Simulation summary

Compound, Space group, System, Method, Remark, E_form [eV atom⁻¹], experimental value
Cd4Zr3ScBi4, I-42m, -, BEEF-vdW, -, -0.24, -
Mg3Sc4Al, P4/mmm, -, DFT-r2SCAN, -, -0.17, -
modified spinel zinc silicate, -, -, r2SCAN-L, doubtful: it includes the strain energy of another functional's geometry, -2.07, Zn2SiO4 (R-3): formation enthalpy -1636.7 kJ/mol (298 K)
CaYIr, F-43m, -, optB86b-vdW, doubtful: it includes the strain energy of another functional's geometry, -0.52, -
Nb4Rh4AsP3, Pm, -, RPA@r2SCAN, -, -0.86, -
PdZrAs2, P4/nmm, -, DFT-r2SCAN, -, -0.81, -
Zn2GeSiAs4, P1, -, DFT-r2SCAN, -, -0.20, -
Mg6Cd2Zn4Te9S3, Pm, -, MACE-MPA-0 (machine-learned potential), -, -0.73, -
ordered Ga0.6Al0.4P, C2, -, DFT-r2SCAN, -, -0.61, -
Ta2IrRu5Si4, I4/mmm, -, DFT-PBEsol, -, -0.60, -
Ca3Zn2As4, C2/m, -, r2SCAN+SOC, doubtful: it includes the strain energy of another functional's geometry, -1.00, -
Zr4Al, I4/m, -, r2SCAN-L, doubtful: it includes the strain energy of another functional's geometry, -0.18, -
MgAsP, Pna2_1, -, DFT-HSE06, -, -0.40, -
La2Pd6B, P-3m1, -, DFT-PBEsol, -, -0.70, -
Ru2RhNi2Al5, P4mm, -, DFT-r2SCAN, -, -0.80, -
ZrNb2Te6, C2/m, -, rVV10, -, -0.50, -
Y3Ag2In, P4/mmm, -, TM, doubtful: it includes the strain energy of another functional's geometry, -0.37, -
Cu2HfSe2Te, C2/m, -, r2SCAN+rVV10, doubtful: it includes the strain energy of another functional's geometry, -0.74, -
Na2PtTe2, Cmc2_1, -, DFT-HSE06, -, -0.85, -
HfZrTi2C2N2, C2/m, -, PET-OMat-S (machine-learned potential), -, -1.33, -
Ti2Sn3S6Se4, C2/m, "2D sheet, number of layers: 1", r2SCAN+D3(BJ), -, -0.76, -
Mg2SnSiP4, I-4, -, DFT-r2SCAN, -, -0.47, -
K2HgTe2, C2/m, -, DFT-HSE06, doubtful: it includes the strain energy of another functional's geometry, -0.85, -
BeCdHgTe3, Cm, -, DFT-HSE06, -, -0.42, -
Fe6BGe2, P-62m, -, DFT-PBEsol, -, -0.24, -
Ga2AlNAs2, Cm, -, DFT-r2SCAN, -, -0.46, -
Ga6N2As3Sb, Pmm2, -, AM05, -, -0.20, -
HfNb2Se6, C2/m, -, r2SCAN+D3(BJ), -, -1.13, -
FrNaLiP, Pmn21, -, DFT-HSE06, -, -0.37, -
Ti2WRu, P4/mmm, -, DFT-PBEsol, -, -0.36, -
Au6CuAgSn6, R3, -, PET-OMat-S (machine-learned potential), -, -0.10, -
In5GaN3PAs2, Cm, -, MS-B86bl, doubtful: it includes the strain energy of another functional's geometry, 0.13, -